DFT results

Formula & Symmetry & Case & Theory & net magnetization [μB per atom] \\
\hline
IrCo3 & P-6m2, No. 187 & - & DFT-PBE & 1.35 \\
Ti5MnSn5 & Immm, No. 71 & - & DFT-PBE & 0.13 \\
CuAlCr4S8 & F-43m, No. 216 & - & rSCAN & 0.86 \\
FeGa2Te4 & P-42m, No. 111 & - & SCAN & 0.00 \\
Hf2TiVO8 & Pm, No. 6 & +2.25% biaxial strain in the (010) plane & DFT-PBE & 0.08 \\
Fe2AsCl & - & sheet, -0.8% uniaxial strain along a shortest lattice vector & DFT-PBEsol & 1.19 \\
Heusler FeCo2In & Fm-3m, No. 225 & at 9 GPa & DFT-r2SCAN & 1.33 \\
spherocobaltite (cobaltous carbonate) & - & spins ferromagnetic & TPSS & 0.60 \\